Computed values

compound	space group	method	result
trigonal Y₂Ni₃PtGa₂ intermetallic	P3m1	DFT-r2SCAN	interband part of Im ε(ω) at a photon energy of 3 eV 8.6; interband part of Im ε(ω) at a photon energy of 5 eV 7.0
tetragonal MgRh₂Ga intermetallic	P4/mmm	DFT-r2SCAN	average Bader charge of Mg 1.60 e; average Bader charge of Rh -1.04 e; average Bader charge of Ga 0.47 e